DFT results

compound; symmetry; system; functional; ionization energy [eV]
ordered Ba₀.₅Sr₀.₅F₂; R3̄m; (112̄0) surface plane, 4.3 Å film; GGA-PBE; 6.85
ordered Ge₀.₅Si₀.₅O₂; P2₁/c; (001) surface plane, 7.0 Å film; HSE06@PBE; 8.52
gallium aluminum oxide (GaAlO₃); R3m; (112̄0) surface plane, 10.8 Å film; TPSS; 6.78
H₃OF; Pnma; sheet, 2 layers; PBE+D3(BJ); 8.91